Computed values

SnSi5C6 (space group P31m, #157) | TASK | calculated maximum bandgap in the neighbourhood of the Fermi energy 3.208 eV | calculated HOMO-LUMO energy gap ΔE_HL 3.208 eV
rutile TiO2 (space group P4_2/mnm, #136) | hybrid DFT (HSE06) | calculated maximum bandgap in the neighbourhood of the Fermi energy 3.321 eV | calculated HOMO-LUMO energy gap ΔE_HL 3.321 eV [experiment: band gap = 3.0 eV (rutile, bulk)]